Calculated properties

Within r2SCAN+rVV10, Au3TaTe4(110) in P-43m (top layer a half-occupied layer of Au2Te2, then AuTaTe2) is found to have an outer atoms move out from slab middle (Te) of -0.03 Å and an outer atoms move out from slab middle (Au) of -0.37 Å.

The (110) surface of L12 ScIr3 in Pm-3m (ending in ScIr over 2 Ir and, on the other side, ending in 2 Ir over ScIr) was studied in r²SCAN, where its mean surface energy equals 2.54 J/m² and its mean tensile surface stress averaged over directions equals 1.9 N/m.

Within r²SCAN, Zr4AlC2(010) in Cmcm (top layer a half-occupied layer of Zr, then Zr) is found to have a work function of 3.0 eV.

orthorhombic Gd2Mo3O12 was studied in r²SCAN, where its net magnetic moment equals 0.0 μB/atom.

CsTiF4(001) in P4/nmm (top layer a half-occupied layer of Cs, then Cs, from the bulk band edges) was studied in r2SCAN+U, where its electron affinity equals 0.5 eV.

Within r²SCAN, the (001) surface of BaPdPtSn2 in P4/nmm (ending in Ba over Pt) is found to have a work function of 1.8 eV.

The N_O–H_i pair in hexagonal GeO2 was studied in r²SCAN, where its binding energy (positive if they attract) (N_O(+1) + H_i(+1) → N_O–H_i(+2)) equals -0.78 eV, its binding energy (positive if they attract) (N_O(0) + H_i(+1) → N_O–H_i(+1)) equals 0.72 eV and its binding energy (positive if they attract) (N_O(-1) + H_i(+1) → N_O–H_i(0)) equals 2.72 eV.

Sc2Nb3Ge4(100) in Pnma (top layer 2 Sc, then Ge) was studied in r²SCAN, where its work function equals 3.5 eV.

Within r2SCAN+rVV10, the (100) surface of Bi2OS2 in C2/m (ending in S over Bi) is found to have a surface energy of 0.2 J/m2.

Within r2SCAN with HSE06 band edges, Be on B's site in CaB4S7 in Pmn21 (site 4b at 0.25 0.17 0.39, in the growth that favours it most) (remark: further charges may be stable) is found to have a formation energy with Fermi level in mid gap of -0.03 eV.

Within r²SCAN, TiRu7O16(100) in Immm (top layer 4 O, then TiRu7O8) is found to have an outer atoms move out from slab middle (O) of 0.00 Å.

Within HSE, CrVO4-type InPO4(112) (top layer O, then O and O, from the bulk band edges) is found to have an electron affinity of 4.7 eV.

AgGeTaO5(001) in C2/c (top layer a half-occupied layer of AgGeO, then O) was studied in r²SCAN, where its outer atoms move out from slab middle (Ag) equals 0.27 Å, its outer atoms move out from slab middle (Ge) equals -0.48 Å and its outer atoms move out from slab middle (O) equals 0.87 Å.

Within HSE, Se_i in ordered CdSe0.5S0.5 in P3m1 is found to have a transition level above valence band (+2/+1) of 0.33 eV, a transition level below conduction band (+2/+1) of 1.40 eV, a transition level above valence band (+1/0) of 0.45 eV and a transition level below conduction band (+1/0) of 1.28 eV.

Within r2SCAN+rVV10, CuMnP2Se6 in C2 is found to have an exfoliation energy of 17.4 meV/Å², an exfoliation energy of 59 meV/atom, a layer states at Fermi level of 0.18 per eV per atom and a layer band overlap of 0.04 eV.

Within r²SCAN, CaNiGe(100) in P4/nmm (top layer a half-occupied layer of CaNiGe, then CaNiGe) is found to have a surface energy of 1.1 J/m2.